We ran r2SCAN on an O atom (bonded to 1 In, 1 Ga and 1 Zn; 3.93 Å from the defect) at interstitial H (charge +1; as a hydroxyl; nearest metals Ga at 2.4 Å, Ga at 2.6 Å, In at 2.8 Å, In at 3.1 Å and Zn at 3.3 Å) in low-density non-crystalline InGaZnO4 (mass density 5.24 g/cm³) (remark: not checked against measurements; a learned potential made the glass; includes a lasting rearrangement of the glass; without the cell's charged background, about 0.2 eV higher per unit of positive charge; with the core hole its sign may differ) and found that its O 1s binding energy shift in the initial-state approximation, relative to the O mean in the pristine film is 0.27 eV and its initial-state O 1s core-level shift (CLS) from the same atom's binding energy in the pristine structure is 0.04 eV.

We ran r2SCAN on an O atom (bonded to 3 Zn; 3.44 Å from the defect) at interstitial H (charge +1; as a hydroxyl; nearest metals Zn at 2.4 Å, Zn at 2.5 Å, Zn at 2.5 Å, Zn at 2.6 Å and In at 2.7 Å) in non-crystalline In-Zn oxide of metal composition In:Zn = 1:5 (remark: not checked against measurements; a learned potential made the glass; without the cell's charged background, about 0.2 eV higher per unit of positive charge; with the core hole its sign may differ) and found that its O 1s binding energy shift in the initial-state approximation, relative to the O mean in the pristine film is -0.65 eV and its initial-state O 1s core-level shift (CLS) from the same atom's binding energy in the pristine structure is -0.16 eV.

We ran r2SCAN on an O atom (bonded to 1 In and 2 Ga; 3.30 Å from the defect) at interstitial H (charge -1; as a hydroxyl; nearest metals Ga at 2.6 Å, Ga at 2.6 Å, Ga at 2.8 Å, Ga at 2.8 Å and In at 3.0 Å) in non-crystalline In-Ga oxide of metal composition In:Ga = 1:5 (remark: not checked against measurements; a learned potential made the glass; the structure isn't a minimum in HSE06; metals trap two of the electrons, and in HSE06 such forms are almost never as stable as charge +1; includes a lasting rearrangement of the glass; without the cell's charged background, about 0.2 eV higher per unit of positive charge; with the core hole its sign may differ) and found that its O 1s binding energy shift in the initial-state approximation, relative to the O mean in the pristine film is 0.36 eV and its initial-state O 1s core-level shift (CLS) from the same atom's binding energy in the pristine structure is 0.09 eV.

We ran r2SCAN on an O atom (bonded to 1 Ga and 2 Zn; 2.98 Å from the defect) (the higher in shift of 2 such) at an O vacancy with one H 4.0 Å away (charge -1; as H on metal; the missing O was bonded to 1 Ga and 2 Zn; the metals nearest to the vacant site are Zn at 1.4 Å, Zn at 1.7 Å, Ga at 2.1 Å, Ga at 3.1 Å and Zn at 3.2 Å) in amorphous Ga-Zn oxide (Ga:Zn = 1:2) (remark: not checked against measurements; a learned potential made the glass; metals trap two of the electrons, and in HSE06 such forms are almost never as stable as charge +1; without the cell's charged background, about 0.2 eV higher per unit of positive charge; with the core hole its sign may differ) and found that its O 1s binding energy shift in the initial-state approximation, relative to the O mean in the pristine film is 0.14 eV and its initial-state O 1s core-level shift (CLS) from the same atom's binding energy in the pristine structure is 0.17 eV.

We ran r2SCAN on an O atom (bonded to 3 Ga; 2.60 Å from the defect) at interstitial H (charge -1; as H on metal; nearest metals Ga at 1.5 Å, Ga at 2.5 Å, Ga at 2.8 Å, Ga at 2.9 Å and Ga at 2.9 Å) in non-crystalline Ga-Zn oxide of metal composition Ga:Zn = 5:1 (remark: not checked against measurements; a learned potential made the glass; usually not the lowest form at this charge; includes a lasting rearrangement of the glass; without the cell's charged background, about 0.2 eV higher per unit of positive charge; with the core hole its sign may differ) and found that its O 1s binding energy shift in the initial-state approximation, relative to the O mean in the pristine film is 0.46 eV and its initial-state O 1s core-level shift (CLS) from the same atom's binding energy in the pristine structure is -0.15 eV.

When an O atom (bonded to 3 In and 1 Ga; 2.61 Å from the defect) at an O vacancy with one H 3.6 Å away (charge -1; as H on metal; the missing O was bonded to 3 In and 1 Ga; the metals nearest to the vacant site are Ga at 1.3 Å, In at 1.7 Å, In at 2.6 Å, In at 2.6 Å and In at 3.7 Å) in non-crystalline In-Ga oxide of metal composition In:Ga = 3:1 is calculated with r2SCAN (remark: not checked against measurements; a learned potential made the glass; metals trap two of the electrons, and in HSE06 such forms are almost never as stable as charge +1; without the cell's charged background, about 0.2 eV higher per unit of positive charge; with the core hole its sign may differ), the O 1s binding energy shift in the initial-state approximation, relative to the O mean in the pristine film is -0.11 eV and the initial-state O 1s core-level shift (CLS) from the same atom's binding energy in the pristine structure is -0.20 eV.

We ran r2SCAN on an O atom (bonded to 2 Ga and 1 Zn; 2.51 Å from the defect) at an O vacancy holding two H (charge 0; as two H on metals; the missing O was bonded to 1 In, 2 Ga and 1 Zn; nearest metals Ga at 2.0 Å, Ga at 2.2 Å, In at 2.3 Å, Zn at 2.8 Å and Ga at 3.4 Å) in amorphous In-Ga-Zn oxide (In:Ga:Zn = 2:3:1) (remark: not checked against measurements; a learned potential made the glass; with the core hole its sign may differ) and found that its O 1s binding energy shift in the initial-state approximation, relative to the O mean in the pristine film is -0.21 eV and its initial-state O 1s core-level shift (CLS) from the same atom's binding energy in the pristine structure is -0.31 eV.

When an O atom (bonded to 3 Ga; 2.96 Å from the defect) at interstitial H (charge -1; as a hydroxyl; nearest metals Ga at 2.3 Å, Zn at 2.5 Å, Ga at 2.7 Å, Zn at 2.8 Å and Ga at 2.9 Å) in amorphous Ga-Zn oxide (Ga:Zn = 2:1) is calculated with r2SCAN (remark: not checked against measurements; a learned potential made the glass; metals trap two of the electrons; without the cell's charged background, about 0.2 eV higher per unit of positive charge; with the core hole its sign may differ), the O 1s binding energy shift in the initial-state approximation, relative to the O mean in the pristine film is 0.62 eV and the initial-state O 1s core-level shift (CLS) from the same atom's binding energy in the pristine structure is 0.37 eV.

When an O atom (bonded to 3 Ga; to 2 Ga without the defect; 3.00 Å from the defect) at interstitial H (charge +1; as a hydroxyl; nearest metals Zn at 2.5 Å, Ga at 2.6 Å, In at 2.6 Å, Ga at 2.8 Å and Ga at 2.8 Å) in amorphous In-Ga-Zn oxide (In:Ga:Zn = 1:4:1) is calculated with r2SCAN (remark: not checked against measurements; a learned potential made the glass; includes a lasting rearrangement of the glass; without the cell's charged background, about 0.2 eV higher per unit of positive charge; with the core hole its sign may differ), the O 1s binding energy shift in the initial-state approximation, relative to the O mean in the pristine film is -0.18 eV and the initial-state O 1s core-level shift (CLS) from the same atom's binding energy in the pristine structure is 0.28 eV.

We ran r2SCAN on an O atom (bonded to 2 In, 1 Ga and 1 Zn; 3.63 Å from the defect) at interstitial H (charge -1; as a hydroxyl; nearest metals In at 2.6 Å, In at 2.6 Å, Ga at 2.7 Å, In at 2.7 Å and Ga at 3.0 Å) in amorphous In-Ga-Zn-O (In:Ga:Zn = 3:2:1) (remark: not checked against measurements; a learned potential made the glass; it may ionize in a larger cell; metals trap two of the electrons, and in HSE06 such forms are almost never as stable as charge +1; without the cell's charged background, about 0.2 eV higher per unit of positive charge; with the core hole its sign may differ) and found that its O 1s binding energy shift in the initial-state approximation, relative to the O mean in the pristine film is 0.63 eV and its initial-state O 1s core-level shift (CLS) from the same atom's binding energy in the pristine structure is 0.01 eV.

We ran r2SCAN on an O atom (bonded to 2 In, 1 Ga and 1 Zn; 3.98 Å from the defect) at interstitial H (charge +1; as a hydroxyl; nearest metals Ga at 2.4 Å, In at 2.6 Å, Ga at 2.6 Å, In at 2.9 Å and In at 2.9 Å) in amorphous In-Ga-Zn-O (In:Ga:Zn = 3:1:1) (remark: not checked against measurements; a learned potential made the glass; without the cell's charged background, about 0.2 eV higher per unit of positive charge; with the core hole its sign may differ) and found that its O 1s binding energy shift in the initial-state approximation, relative to the O mean in the pristine film is 0.13 eV and its initial-state O 1s core-level shift (CLS) from the same atom's binding energy in the pristine structure is 0.07 eV.

We ran r2SCAN on an O atom (bonded to 2 In and 2 Zn; 3.32 Å from the defect) at an O vacancy (charge +2; the missing O was bonded to 1 In and 3 Zn; nearest metals Zn at 2.3 Å, In at 2.4 Å, Zn at 2.8 Å, Zn at 2.9 Å and Zn at 3.0 Å) in amorphous In-Zn oxide (In:Zn = 1:2) (remark: not checked against measurements; a learned potential made the glass; without the cell's charged background, about 0.2 eV higher per unit of positive charge; with the core hole its sign may differ) and found that its O 1s binding energy shift in the initial-state approximation, relative to the O mean in the pristine film is 0.01 eV and its initial-state O 1s core-level shift (CLS) from the same atom's binding energy in the pristine structure is 0.17 eV.